Calculations on σ-Ni2P2O7 (space group P21/c) with r2SCAN+U yield an energy lowering from the most stable collinear to a spiral spin structure of 0.0 meV per magnetic atom, a twist rate of the spin spiral of 0 ° per nm and a deviation from collinearity of the nearest mutually rotated spins in the spin spiral of 0.00 degrees.
With r2SCAN+U, we obtain for MgCoO$_2$ (space group P2$_1$/m) an energy lowering from the most stable collinear to a spiral spin structure of 0.0 meV per magnetic atom, a twist rate of the spin spiral of 0 ° per nm, a deviation from collinearity of the nearest mutually rotated spins in the spin spiral of 0.00 degrees and a fraction of the spin-twist energy cost canceled by competing exchange interactions of 5 %.